First-principles data

- NaHS in P21/m: DFT-r2SCAN separation of the closest pair of atoms 1.344 Å
- Cd<sub>3</sub>HgTe<sub>2</sub>S<sub>2</sub> in Cm, no. 8: PBEsol+D3(BJ) (remark: doubtful: it includes the strain energy of another functional's geometry) ΔH<sub>f</sub> -0.34 eV atom⁻¹
- FeB-type HfSi in Pnma, no. 62, (001) face, 5.2 Å film: DFT (LDA) D(E) averaged from about 0.2 eV below to about 0.2 eV above E<sub>F</sub> 0.903 states/eV per atom
- CuSnO2 in P4mm, sheet, 2 layers: PBE+D3(BJ) mean nearest-neighbour distance 2.020 Å, z<sub>max</sub> − z<sub>min</sub> of the atomic positions 5.929 Å, mean layer spacing 4.380 Å
- ScInGa2O6 in Cm: DFT-PBEsol ΔH<sub>f</sub> -2.31 eV atom⁻¹
- ZrSSe in P3m1, no. 156, isolated sheet, 3 layers: HSE06@PBE calculated lowest direct bandgap 2.292 eV
- chalcopyrite AgGaSe<sub>2</sub>, (110) face, 8.4 Å film: DFT-PBEsol E<sub>vac</sub> − E<sub>CBM</sub> 4.27 eV
- Au in Fm-3m, (111) surface, 7.2 Å film: LDA (VWN) (remark: doubtful: it includes the strain energy of another functional's geometry) surface energy 1.22 J m-2; vs experimental value: Au (Fm-3m): mean surface energy = 1.35 J/m² (solid-vapor)